Crystal & Case & Theory & Remark & Result \\
\hline
gas-phase dissociative electron attachment e⁻ + Mg(NH2)(NHtBu) → Mg(NH2)⁻ + NHtBu & - & r²SCAN-D4//ωB97X-D3(BJ) & not checked against measurements & thermodynamic threshold energy at 0 K 2.15 eV \\
gas-phase protolysis Pt(CH3)3Cp + N2H4 → Pt(NH2NH)(CH3)2Cp + CH4 & - & transition-state theory with Eckart tunneling on ωB97M-V//ωB97X-D3(BJ) & this method missed its lab check on rates & log₁₀ reaction probability per collision (100 °C, high-pressure limit) -30.4; log₁₀ reaction probability per collision (200 °C, high-pressure limit) -25.4; log₁₀ reaction probability per collision (300 °C, high-pressure limit) -22.0; log₁₀ reaction probability per collision (400 °C, high-pressure limit) -19.5 \\
C substituting for Si, plus added H, near the SiO$_{2}$/Si(001) interface in structural model 3 & at a depth of 3.6 Å in the Si from interface 1 & HSE06 & one site in one model & net spin moment of the cell at charge -1 0.00 μB \\
wurtzite GaN alloyed with Mg and Si at 8.33% and 8.33% of the cation sites, respectively & film orientation (0001), biaxial strain 0%, one Ga$_{40}$Mg$_{4}$Si$_{4}$N$_{48}$ SQS, switching path: uniform, via layered hexagonal & HSE06 on r²SCAN+rVV10 geometries & - & calculated band gap (at the transition state) 3.08 eV \\